## clean Cu(111), (ethylcyclopentadienyl)(pyrrolyl)ruthenium adsorbed on a full inhibitor layer of aniline (bound by aniline → C6H6N* + ½ H2; 5.4 per nm²), less one molecule per cell,, 1.48 nm² surface unit cell
transition-state theory on optB88-vdW//r²SCAN+rVV10 results
remark: not checked against measurements; with estimated vibrations
log10 of the rate constant of molecular desorption in s⁻¹ (150 °C): 10.1
log10 of the rate constant of molecular desorption in s⁻¹ (250 °C): 11.6
log10 of the rate constant of molecular desorption in s⁻¹ (350 °C): 12.6

## bare TiN(100), reaction Mo(cht)(CO)3 → Mo(cht)(CO)2* + CO* (and then CO leaves to the gas; Mo(cht)(CO)3 = tricarbonyl(cycloheptatriene)molybdenum) at a full inhibitor layer of bis(dimethylamino)dimethylsilane (bound by SiMe2(NMe2)2 → SiC4H12N* + C2H6N*; 1.1 per nm²), less one molecule per cell,, 1.78 nm² cell
r²SCAN+rVV10 results
remark: not checked against measurements; a spectator ligand has slipped on or left its metal
transition-state energy (relative to the separated reactants): -1.51 eV
activation barrier (from the adsorbed state): 0.66 eV
shift of the transition-state energy by the inhibitor (inhibited less uninhibited surface, each at its best site): -0.45 eV

## bare Pt(111), reaction C6H15O3Si* → C6H14O3Si + H* at a full inhibitor layer of trimethoxy(propyl)silane (bound by Si(nPr)(OMe)3 → SiC6H15O3* + ½ H2; 1.8 per nm²), 1.67 nm² cell
rev-vdW-DF2//r²SCAN+rVV10 results
remark: r2SCAN+rVV10 missed its lab check on layers' densities and losses
activation barrier: 0.78 eV
reaction energy (to the adsorbed products): 0.38 eV
reaction energy (to the separated products): 1.70 eV
desorption energy of the gaseous product: 1.32 eV

## amorphous Ta$_{2}$O$_{5}$ with adsorbed O-Ru(EtCp)* (OH density 4.7 per nm²) from the reaction of Ru(EtCp)(dmpd) with O-H* that releases dimethylpentadiene (Hdmpd), reaction Ru(EtCp)* + H2 → RuH(EtCp)* + H* (with that H on an atom that held the fragment), A = 1.27 nm², P = 10 Pa
transition-state theory on ωB97M-V//r²SCAN+rVV10 results
remark: not checked against measurements; a bond of the adsorbed molecule is much longer than in the gas; one patch of a glass that a learned potential made; the precursor's own reaction is doubtful; the slab has a lower form
Arrhenius activation energy of the reaction from the adsorbed state (250 °C): 1.28 eV
log10 of the rate constant of the reaction from the adsorbed state in s⁻¹ (250 °C): 0.6
log10 of the forward rate per site in s⁻¹, ignoring the reverse reaction (250 °C): -5.1

## bare TaN(100) (cubic, distorted), reaction MoCl5 → MoCl4* + Cl* at a full inhibitor layer of butylphosphonic acid (bound by BuPO3H2 → PC4H10O3* + ½ H2; 5.2 per nm²), less one molecule per cell,, 1.54 nm² surface unit cell
r²SCAN+rVV10 results
remark: not checked against measurements; the ideal slab's distortion is peculiar to this cell; the reference layer relaxed to a lower form; the top may be a constrained point on the way into the layer
transition-state energy (relative to the separated reactants): -1.83 eV
shift of the transition-state energy by the inhibitor (inhibited less uninhibited surface, each at its best site): 5.56 eV

## Si(100)-(2×1), with one NH2 and one H on each dimer, and every NH2 on the same side of the row, reaction N-H* + Hf(NEtMe)4 → N-Hf(NEtMe)3* + HNEtMe (Hf(NEtMe)4 = tetrakis(ethylmethylamido)hafnium), 1.18 nm² cell
r²SCAN+rVV10 results
length of the new Hf-N bond in the product: 2.04 Å

## amorphous SiO$_{2}$ with 4.1 OH/nm², SiH2I2 adsorbed on a full inhibitor layer of (dimethylamino)trimethylsilane (bound by SiMe3(NMe2) + H* → SiC3H9* + C2H7N; 2.8 per nm²), less one molecule per cell,, 1.45 nm² surface unit cell
optB88-vdW//r²SCAN+rVV10 results
remark: not checked against measurements; one patch of a glass that a learned potential made; the slab has a lower form
molecular adsorption energy (negative if bound): -0.68 eV

## wurtzite-structure (B4) CoO(0001) with 5.7 bridging OH per nm², standing in for the native oxide of cobalt, reaction [C4H9O3P]H* + Hf(NMe2)4 → [C4H9O3P]Hf(NMe2)3* + HNMe2 (Hf(NMe2)4 = tetrakis(dimethylamido)hafnium) at a full inhibitor layer of butylphosphonic acid (bound by BuPO3H2 → PC4H10O3* + H*; 2.8 per nm²), A = 1.40 nm², P = 10 Pa
transition-state theory on rev-vdW-DF2//r²SCAN+rVV10 results
remark: not checked against measurements; a chelated product may be lower; a surface atom is drawn up, over an unknown barrier; an upper limit; this method nearly closes the oxide's gap; with estimated vibrations
Arrhenius activation energy of desorption of the gaseous product (250 °C): 0.56 eV
log10 of the rate constant of desorption of the gaseous product in s⁻¹ (250 °C): 11.4

## amorphous MoO$_{3}$ with 4.1 × 10¹⁴ OH/cm² (model of Mo native oxide), reaction C6H11* + H2 → C6H12 + H* at a full inhibitor layer of 3-hexyne (bound by hexyne + H* → C6H11*; 2.7 per nm²), 1.46 nm² surface unit cell
rev-vdW-DF2//r²SCAN+rVV10 results
remark: r2SCAN+rVV10 missed its lab check on layers' densities and losses; one patch of a glass that a learned potential made
activation barrier (from the adsorbed state): 1.75 eV
transition-state energy (relative to the separated reactants): 1.65 eV
reaction energy (from the separated reactants to the separated products): -0.05 eV

## clean W(110), reaction [C6H5N]H* + Mo(NMe2)4 → [C6H5N]Mo(NMe2)3* + HNMe2 (Mo(NMe2)4 = tetrakis(dimethylamido)molybdenum) at a full inhibitor layer of aniline (bound by aniline → C6H6N* + ½ H2; 2.7 per nm²), less one molecule per cell,, A = 1.48 nm², P = 10 Pa
transition-state theory on optB88-vdW//r²SCAN+rVV10 results
remark: not checked against measurements; its electronic state is in doubt; with estimated vibrations
log10 of the net rate per site in s⁻¹, ignoring competing reactions (150 °C): -6.0
log10 of the net rate per site in s⁻¹, ignoring competing reactions (250 °C): -6.0
log10 of the net rate per site in s⁻¹, ignoring competing reactions (350 °C): -6.0

## amorphous Al$_{2}$O$_{3}$ with 7.2 OH/nm², reaction O-[C8H11O2Si]* + MoCl5 → O-MoCl4* + [C8H11O2Si]Cl at a full inhibitor layer of trimethoxy(phenyl)silane (bound by SiPh(OMe)3 + H* → SiC8H11O2* + CH4O; 1.8 per nm²), A = 1.11 nm², P = 10 Pa
transition-state theory on rev-vdW-DF2//r²SCAN+rVV10 results
remark: not checked against measurements; a product has no bond to the surface, and might desorb; an unconfirmed saddle; one patch of a glass that a learned potential made; the slab has a lower form; with estimated vibrations
log10 of the reverse rate constant in s⁻¹ (400 °C): 5.0

## Si$_{0.5}$Ge$_{0.5}$(100)-(2×1) with the dangling bond of each dimer atom saturated by one Cl, (tert-butyl)phosphine adsorbed, 1.22 nm² surface unit cell
HSE06-D3(BJ)//r²SCAN+rVV10 results
remark: not checked against measurements; a lower, reacted state exists; one random arrangement of the alloy
molecular adsorption energy (negative if bound): -0.47 eV

## OH-terminated a-WO$_{3}$ (4.1 OH/nm²) as a model for tungsten native oxide, reaction Mo(cht)(CO)3 → Mo(cht)(CO)2* + CO (Mo(cht)(CO)3 = tricarbonyl(cycloheptatriene)molybdenum), 1.46 nm² surface unit cell
r²SCAN+rVV10 results
remark: not checked against measurements; one patch of a glass that a learned potential made; the path was followed in a higher electronic state
reaction energy (from the separated reactants to the adsorbed products): 0.57 eV

## clean Ru(0001), reaction C6H18NSi2* → CH2* + C5H16NSi2* at a full inhibitor layer of hexamethyldisilazane (bound by SiMe3(NHSiMe3) → Si2C6H18N* + ½ H2; 1.9 per nm²), 1.57 nm² surface unit cell
r²SCAN+rVV10 results
Si-C distance at the transition state (a bond that the reaction breaks): 2.05 Å
lower bound on the transition state's imaginary frequency: 133 cm-1
zero-point correction to the activation barrier: -0.04 eV

## a-Si$_{3}$N$_{4}$ with 4.3 NH$_{2}$/nm² and 4.3 NH/nm², reaction C8H18O3P* + H* → C8H18 + HO3P* at a full inhibitor layer of octylphosphonic acid (bound by OctPO3H2 + NH2* → PC8H18O3* + NH3; 4.3 per nm²), 1.16 nm² surface unit cell
r²SCAN+rVV10 results
remark: this method missed its lab check on layers' densities and losses; its edge-sharing tetrahedra may be unusually reactive; one patch of a glass that a learned potential made; other bonds change too; the slab has a lower form
reaction energy (to the adsorbed products): 2.62 eV
reaction energy (to the separated products): 3.24 eV
desorption energy of the gaseous product: 0.62 eV

## amorphous HfO$_{2}$ with 6.7 OH/nm², reaction O-[C4H12NSi]* + HfI4 → O-HfI3* + [C4H12NSi]I at a full inhibitor layer of bis(dimethylamino)dimethylsilane (bound by SiMe2(NMe2)2 + H* → SiC4H12N* + C2H7N; 1.7 per nm²), less one molecule per cell,, A = 1.19 nm², P = 10 Pa
transition-state theory on optB88-vdW//r²SCAN+rVV10 results
remark: not checked against measurements; one patch of a glass that a learned potential made; with estimated vibrations
log10 of the net rate per site in s⁻¹, ignoring competing reactions (250 °C): -2.6
log10 of the net rate per site in s⁻¹, ignoring competing reactions (350 °C): -2.5

## clean Mo(110), MoF6 adsorbed on a full inhibitor layer of butanal (bound by butanal → C4H7O* + ½ H2; 5.9 per nm²), 1.54 nm² surface unit cell
transition-state theory on optB88-vdW//r²SCAN+rVV10 results
remark: not checked against measurements; each molecule is taken to wait as the bound ion; the adsorbed precursor is ionized, so this holds only at about one per cell; with estimated vibrations
Arrhenius activation energy of molecular desorption (400 °C): 1.42 eV
log10 of the rate constant of molecular desorption in s⁻¹ (250 °C): 1.6
log10 of the rate constant of molecular desorption in s⁻¹ (400 °C): 4.7
log10 of the rate constant of molecular desorption in s⁻¹ (550 °C): 6.6